First-principles data

Ni2ZnGa2 (space group P-3m1) / r2SCAN / unscreened plasma energy of the conduction electrons: 6.15 eV / minimum unscreened ħω_p over polarizations: 5.69 eV / energy of the lowest-lying plasmon: 14.58 eV / plasmonic figure of merit −ε′/ε″ at 633 nm: 0.17 / solar energy absorption of an opaque layer: 41 % / visible light transmittance of a 10 nm film: 37 %
YAsO (space group Imm2) / r2SCAN / unscreened plasma energy of the conduction electrons: 3.62 eV / minimum unscreened ħω_p over polarizations: 1.05 eV / energy of the lowest-lying plasmon: 1.07 eV / width of the transparent region above the plasmon frequency: 0.00 eV / solar energy absorption of an opaque layer: 57 % / visible light transmittance of a 10 nm film: 32 %
CoNi5 (space group P4/mmm) / r2SCAN / unscreened plasma energy of the conduction electrons: 7.01 eV / minimum unscreened ħω_p over polarizations: 6.53 eV / energy of the lowest-lying plasmon: 11.79 eV / plasmonic figure of merit −ε′/ε″ at 633 nm: 0.53 / solar energy absorption of an opaque layer: 27 % / visible light transmittance of a 10 nm film: 17 %
CrMnRhGa (space group F-43m) / r2SCAN / unscreened plasma energy of the conduction electrons: 4.18 eV / energy of the lowest-lying plasmon: 15.06 eV / solar energy absorption of an opaque layer: 50 % / visible light transmittance of a 10 nm film: 27 % / absorptive part ε_2 of the interband dielectric function averaged from 800 to 2500 nm: 17
La2PtAuGe4 (space group Amm2) / r2SCAN / unscreened plasma energy of the conduction electrons: 3.39 eV / minimum unscreened ħω_p over polarizations: 2.49 eV / energy of the lowest-lying plasmon: 13.22 eV / solar energy absorption of an opaque layer: 42 % / visible light transmittance of a 10 nm film: 26 % / energy width ΔE of the hyperbolic window: 0.00 eV
Ba2AgGa (space group P4/mmm) / r2SCAN / unscreened plasma energy of the conduction electrons: 3.65 eV / minimum unscreened ħω_p over polarizations: 3.53 eV / energy of the lowest-lying plasmon: 9.07 eV / plasmonic figure of merit −ε′/ε″ at 633 nm: 0.44 / solar energy absorption of an opaque layer: 40 % / visible light transmittance of a 10 nm film: 45 %
Ti4AgN2 (space group Cmcm) / r2SCAN / unscreened plasma energy of the conduction electrons: 2.75 eV / minimum unscreened ħω_p over polarizations: 2.29 eV / energy of the lowest-lying plasmon: 4.37 eV / width of the transparent region above the plasmon frequency: 0.00 eV / plasmonic figure of merit −ε′/ε″ at 633 nm: 0.02 / solar energy absorption of an opaque layer: 44 %
PdZnAl3 (space group Cmce) / r2SCAN / unscreened plasma energy of the conduction electrons: 5.34 eV / minimum unscreened ħω_p over polarizations: 4.62 eV / energy of the lowest-lying plasmon: 16.20 eV / plasmonic figure of merit −ε′/ε″ at 633 nm: 0.40 / solar energy absorption of an opaque layer: 27 % / visible light transmittance of a 10 nm film: 10 %
YCu9Si2 (space group I41/amd) / r2SCAN / unscreened plasma energy of the conduction electrons: 4.02 eV / minimum unscreened ħω_p over polarizations: 3.93 eV / energy of the lowest-lying plasmon: 15.32 eV / plasmonic figure of merit −ε′/ε″ at 633 nm: 0.39 / solar energy absorption of an opaque layer: 34 % / visible light transmittance of a 10 nm film: 30 %
Zr6As2N (space group C2/m) / r2SCAN / unscreened plasma energy of the conduction electrons: 2.91 eV / minimum unscreened ħω_p over polarizations: 1.91 eV / energy of the lowest-lying plasmon: 18.18 eV / solar energy absorption of an opaque layer: 47 % / visible light transmittance of a 10 nm film: 22 % / energy width ΔE of the hyperbolic window: 0.00 eV
Pd8BAs2 (space group C2/m) / r2SCAN / unscreened plasma energy of the conduction electrons: 4.38 eV / minimum unscreened ħω_p over polarizations: 3.57 eV / energy of the lowest-lying plasmon: 13.69 eV / plasmonic figure of merit −ε′/ε″ at 633 nm: 0.17 / solar energy absorption of an opaque layer: 41 % / visible light transmittance of a 10 nm film: 28 %
Nb14AlSn (space group P4/mmm) / r2SCAN / unscreened plasma energy of the conduction electrons: 4.64 eV / minimum unscreened ħω_p over polarizations: 4.51 eV / energy of the lowest-lying plasmon: 20.46 eV / plasmonic figure of merit −ε′/ε″ at 633 nm: 0.30 / solar energy absorption of an opaque layer: 35 % / visible light transmittance of a 10 nm film: 20 %